According to r2SCAN shifted to the HSE06 gap, strontium lanthanum copper oxide (Sr3LaCu4O8) (No. 26) has a calculated blueshift of the absorption onset from the bandgap of 0.49 eV, a direct absorption edge (α = 10 μm⁻¹) of 3.17 eV, a linear absorption coefficient (direct transitions, 589 nm) of 0.00 per μm and a limiting efficiency of a 0.5-micrometre-thick solar cell based on the direct absorption spectrum of 5.5 %.
At the r2SCAN shifted to the HSE06 gap level, Fe2Si3 (Pbcn) shows a calculated blueshift of the absorption onset from the bandgap of 0.45 eV, a direct absorption edge (α = 10 μm⁻¹) of 1.95 eV, a linear absorption coefficient (direct transitions, 589 nm) of 24 per μm and a limiting efficiency of a 0.5-micrometre-thick solar cell based on the direct absorption spectrum of 20.3 %.
According to r2SCAN shifted to the HSE06 gap, LaNpN2Te (No. 63) has a calculated blueshift of the absorption onset from the bandgap of 0.18 eV, a direct absorption edge (α = 10 μm⁻¹) of 1.25 eV, a linear absorption coefficient (direct transitions, 589 nm) of 13 per μm and a limiting efficiency of a 0.5-micrometre-thick solar cell based on the direct absorption spectrum of 26.9 %.
According to r2SCAN+U shifted to the HSE06 gap, strontium chromium ruthenium oxide (Sr2CrRuO6) (No. 12) has a calculated blueshift of the absorption onset from the bandgap of 0.26 eV, a direct absorption edge (α = 10 μm⁻¹) of 2.48 eV, a linear absorption coefficient (direct transitions, 589 nm) of 0.0059 per μm and a limiting efficiency of a 0.5-micrometre-thick solar cell based on the direct absorption spectrum of 15.2 %.